Simulation summary

Task: estimate the rev-vdW-DF2 result for an ordered monolayer of the carboxylic acid C12H24O2 (R-COOH → RCOO* + ½ H2, R = undecyl) on bare W(110) (4.72 molecules per nm², 1 per cell) (remark: this kind of calculation missed its lab check; such changes were mostly too negative).
Answer: work-function modification Δϕ due to the coating -2.16 eV

Q: What does PBE0-D3(BJ) give for the gas-phase reaction BiH2Et → BiH + C2H6 (remark: not checked against measurements; a structure keeps a stray imaginary mode; the products need a change of spin)?
A: The enthalpy of activation, ΔH‡, at T = 298 K for one step is 142.3 kJ mol⁻¹ and the entropy of activation at 298 K and 1 bar (one step) is 8 J/(mol K).

Q: What does PBEsol give for Lu-substituted wurtzite AlN (16.7% cation-site substitution) ((0001)-oriented film at -1% biaxial strain, single Al40Lu8N48 special quasirandom structure) (remark: not checked against measurements)?
A: The piezoelectrically stiffened longitudinal sound velocity along the c axis is 8.07 km/s.

Q: What does LAK on r2SCAN geometries give for an In atom (bonded to 6 O; 3.96 Å from the defect) at interstitial H (charge -1; as a hydroxyl; nearest metals Ga at 2.5 Å, In at 2.6 Å, In at 2.9 Å, Ga at 2.9 Å and In at 3.0 Å) in a-InGaZnO4 (low density, 5.24 g/cc) (remark: such values missed their lab check, which had only other elements; a learned potential made the glass; metals trap two of the electrons, and in HSE06 such forms are almost never as stable as charge +1; includes a lasting rearrangement of the glass)?
A: The ¹¹⁵In quadrupole coupling C_Q (eQV_zz/h) is 142 MHz.

Q: What does LDA give for zinc blende AlN with Zn on 25% of the cation sites and Si on 25% of the cation sites (stress-free, one quasi-random Al24Zn12Si12N48 cell) (remark: not checked against measurements)?
A: The energy referenced to the wurtzite polymorph is 7.5 meV per formula unit.

Task: estimate the ωB97M-V//ωB97X-D3(BJ) result for gaseous S2Cl2 (name: disulfur dichloride).
Answer: S 3p contribution to the orbital from which the electron is removed in vertical ionisation 64 %, Cl 3p contribution to the orbital from which the electron is removed in vertical ionisation 32 % and RMS radius of the vertically ionized orbital 2.0 Å

Q: What does ωB97M-V/SMD//B3LYP-D4 give for the intermediate in the aqueous cleavage of the Si-H bond of Si(GeH3)2(SiH3)-H (a cluster model of SiGe) by HF (3 further explicit waters, etchant at 1 mol/L, associative path; at this point: adduct)?
A: The Wiberg bond order between the central Si and the leaving H is 0.91, the partial charge on the central Si from IAO population analysis is 0.45 e, the IAO atomic charge on the departing H atom is -0.14 e and the Wiberg bond index of the newly formed Si–F bond is 0.29.

Q: What does r2SCAN-D4//ωB97X-D3(BJ) give for the gas-phase dissociative electron attachment e⁻ + Pt(O2CH)2 → Pt(O2CH)⁻ (rearranged) + O2CH (remark: not checked against measurements)?
A: The thermochemical onset at 0 K is 2.34 eV.

Q: What does r2SCAN+rVV10 give for the reaction Ge-S + HF → Ge-F + H-S of one molecule with one Ge-S bond in glassy GeS2 (at a typical Ge–S–Ge linkage of 82°, breaking bond 2.26 Å, target Ge bonded to 4 S, leaving S to 2 Ge) (remark: a learned potential made the glass)?
A: The calculated band gap Eg at Γ of the pristine host (no molecule present) is 1.96 eV, the calculated Γ-point band gap of the supercell in the pre-reaction complex is 1.87 eV, the calculated Eg(Γ) at the transition state is 1.76 eV and the calculated Γ-point band gap of the product supercell is 1.99 eV.

Task: estimate the PBEsol result for polar Pca2₁ Hf0.5Zr0.5O2 containing Sc on 12.5% of cation sites together with compensating O-site vacancies on 3.12% of O sites ((001)-oriented film at 0% biaxial strain, single Hf14Zr14Sc4O62 special quasirandom structure) (remark: not checked against measurements).
Answer: mean static dielectric constant at fixed strain 28.1, low-frequency dielectric constant along the growth direction at constant strain 36.7, average ion-clamped dielectric constant ε∞ 5.22, εa at fixed strain (static, long axis) 21.3, static dielectric constant along b at fixed strain 26.4 and polar-axis (c) static dielectric constant, strain-clamped 36.7

Task: estimate the r2SCAN+rVV10 result for La,Ta-codoped polar orthorhombic HfO2 (Pca2₁) with 6.25% La and 6.25% Ta on the cation sites (single-domain (001) epitaxial film at -2% in-plane biaxial strain, single Hf28La2Ta2O64 SQS, 1 ∥ long axis, 3 ∥ polarization defined relative to the fluorite phase) (remark: not checked against measurements).
Answer: elastic stiffness coefficient c44 (Voigt notation) 96 GPa, elastic stiffness coefficient c55 (Voigt notation) 101 GPa and elastic stiffness coefficient c66 (Voigt notation) 148 GPa

Task: estimate the rev-vdW-DF2 result for the band of the bend of OH bonded to Si (the 2nd highest in wavenumber of 3 such; one mode per cell) at the reacting site after the step O-H* + SiMe2(NMe2)2 → O-SiMe2(NMe2)* + HNMe2 on α-cristobalite SiO2(101) with 4.9 single silanols per nm² (1.6 nm² cell) (remark: not checked against measurements; the product may have lower forms).
Answer: IR band intensity per simulation cell (electric field along the surface normal) 1.5 km/mol

Q: What does HSE06 on r2SCAN geometries give for an O atom (bonded to 3 In and 1 Zn; 2.93 Å from the defect) at an O vacancy holding one H (charge +1; as H on metal; the missing O was bonded to 2 In and 1 Ga; nearest metals Ga at 1.6 Å, In at 2.2 Å, In at 2.6 Å, In at 3.2 Å and In at 3.6 Å) in a-InGaZnO (In:Ga:Zn = 3:1:1) (remark: such values missed their lab check; a learned potential made the glass; the sign means little, as η is near 1)?
A: The ¹⁷O C_Q is 2.56 MHz.

Q: What does optB88-vdW//r2SCAN+rVV10 give for the reaction Ru(EtCp)(NC4H4) → Ru(EtCp)* + NC4H4* (Ru(EtCp)(NC4H4) = (ethylcyclopentadienyl)(pyrrolyl)ruthenium) on clean Ru(0001) surface (1.01 nm² periodic slab model) (remark: r2SCAN+rVV10 missed its lab check on barriers; a higher saddle may lie on the way; crowded by its periodic images)?
A: The ΔETS (vs. separated reactants) is -3.15 eV.

Task: estimate the PBE0-D3(BJ) result for the gas-phase reaction RuO3 → RuO2 + O (remark: not checked against measurements).
Answer: bond dissociation energy at 298 K (as an enthalpy) 404.9 kJ mol⁻¹ and ΔS_rxn at 298 K and 1 bar 140 J/(mol K)

Task: estimate the r2SCAN+rVV10 result for a (001)-oriented SrRuO3/P4mm-PbTiO3/SrRuO3 heterostructure with SrO-terminated electrodes under short-circuit boundary conditions (17 cation planes thick, ending in TiO2, cubic perovskite SrRuO3 strained to fit the film, abrupt single-domain model, with Zr in place of all the outermost cations at its top interface, polarized toward the top interface) (remark: not checked against measurements).
Answer: mid-film ε⊥ (vs. bulk clamped to the film's in-plane lattice) -2.8 % and average out-of-plane polar displacement of cations relative to anions in the bulk 0.41 Å

Q: What does HSE06 give for a Cu-on-Hf substitution in ordered Hf0.5Zr0.5O2 [#2] (alloy with ordered site occupancies) (remark: this method missed its lab check on levels)?
A: The ZPL energy for electron capture by the -1 charge state is 4.04 eV, the lattice reorganization energy λ (e⁻ capture, initial q = -1) is 1.17 eV, the mean energy of the phonons coupled to electron capture by a center of charge -1 is 60 meV, the configuration-coordinate crossing-point barrier for electron capture by the -1 charge state is 1.75 eV, the vertical emission energy for radiative electron capture by the -1 state is 2.87 eV and the emission linewidth at 300 K for electron capture by the -1 charge state is 0.69 eV.

Task: estimate the RPBE//rev-vdW-DF2 result for PH3(ads) on NiAl(110) with Al/Ni termination (remark: the same calculation in rev-vdW-DF2 missed its lab check).
Answer: adsorption energy (negative values indicate binding) -0.46 eV

Q: What does r2SCAN+rVV10 give for one Au adatom on freestanding perfect 1H-MoS2 monolayer with the in-plane lattice expanded by 6% biaxially (at the transition state for crossing the sheet)?
A: The E_def of the sheet is 4.04 eV.

Task: estimate the HSE06 result for an Al interstitial in diamond cubic Si [#227] (charge +2, spin 1/2, about Td symmetry, nucleus: Si with 4 Si at 2.35 to 2.36 Å, 4.73 Å from the atom with the most spin, mean of 4 alike) (remark: the isotropic part lacks core polarization).
Answer: smallest-magnitude principal value of the ²⁹Si hyperfine tensor -10.2 MHz, ²⁹Si principal hyperfine coupling constant (intermediate in magnitude) -10.2 MHz and largest-magnitude principal value of the ²⁹Si hyperfine tensor -10.9 MHz

Task: estimate the PBE0-D3(BJ)/SMD//B3LYP-D4 with no outer waters result for the aqueous conversion of [La(HPO4)(H2O)8]⁺ (capped square antiprismatic, singlet, ligand bound by 1 phosphoryl O, protonated at phosphoryl O) to [La(HPO4)(H2O)7]⁺ (tricapped trigonal prismatic, singlet, ligand bound by 2 phosphoryl O, protonated at phosphoryl O) (balanced by liquid water; ligand, in any protonation state: phosphate) (remark: not checked against measurements).
Answer: standard Gibbs free energy change at 25 °C -3.1 kJ mol⁻¹

Task: estimate the r2SCAN+rVV10 result for the reaction Si-CH3 + NH3 → Si-NH2 + CH4 of one molecule with one Si-CH3 bond in Si22C22O33H66 model of organosilicate glass (SiCOH) with a methyl-to-silicon ratio of 1 (one bond chosen as representative, 1.84 Å long, coordination 3 O + 1 C at the attacked Si and 3 H + 1 Si at the leaving C, angles to the bond at that C 109°, 111°, 113°) (remark: this method missed its lab check on reaction energies; the glass is a bond-switching model).
Answer: energy of reaction (referenced to the free gas and pristine glass, with the byproduct desorbed to the gas phase, negative when favorable) -0.70 eV

Task: estimate the r2SCAN+rVV10 result for polar orthorhombic (Pca21) HfO2 with Ba on 6.25% of the cation sites and compensating vacancies on 3.12% of the O sites ((001) film at 0% biaxial strain, one quasi-random Hf30Ba2O62 cell, single domain, axis 1 the long one and 3 along the polarization as counted from fluorite) (remark: not checked against measurements).
Answer: elastic stiffness coefficient c44 (Voigt notation) 92 GPa, elastic stiffness coefficient c55 (Voigt notation) 84 GPa and elastic stiffness coefficient c66 (Voigt notation) 112 GPa

Q: What does TASK give for a Si_3≡Si• defect near the interface of the La-doped HfO2/SiO2/Si(001) stack (bottom interface Si(001)/SiO2, no. 4, 0.7 Å on the Si side) (remark: one site in one model; the same calculation in HSE06 failed its lab check)?
A: The Et − Ev (0/-1), Si is 0.94 eV.